Computed values

Zn2LaSrSi2 (space group P-3m1), (11-20) surface plane, film thickness 6.3 Å by PBEsol → work function 3.68 eV
Mg3Sc6O (space group R-3m) by v2-sregTM → density of states within about 0.4 eV of the Fermi level 1.295 states/eV per atom
GaIn5P3As3 (space group Cm), neutral missing indium atom (site 5 of 5), 36-atom simulation cell by HSE06 → computed widest gap near the Fermi level 0.791 eV, computed gap between filled and empty levels 0.000 eV
SnMgSi2O6 (space group R3), nanosheet, 2-layer by r2SCAN+rVV10 → electron effective mass 1.11 electron masses
CuAuBa2 (space group Amm2) by r2SCAN → volume 33.2 Å³ per atom
VTiC (space group R3m), (11-20) surface plane, film thickness 7.5 Å by rVV10 → density of states within about 0.2 eV of the Fermi level 0.998 states/eV per atom
Co2VGe (space group I4/mmm) by HSE06 → computed band gap 0.00 eV
BaSr3Pt4In8 (space group Cm) by SevenNet-l3i5 (machine-learned potential) → volume 25.8 Å³ per atom